First-principles data

crystal; symmetry; system; method; remark; atomic RMSD from ideal lattice sites [Å]; ε_max, largest principal strain against the volume-matched perfect crystal, in any cell, ±2 pp [%]
cubic iridium; Fm-3m; randomly placed I atoms on Ir sites, 5.8 defects per 100 lattice sites; DFT (PBEsol); -; 0.08; 0.1
tetragonal titanium trialuminide; I4/mmm; antisite disorder, D022 structure, Bragg-Williams order parameter 0.89 (1 = perfect order, 0 = random), initialized ferromagnetically; DFT (PBEsol); relaxed without spin; 0.04; 1.4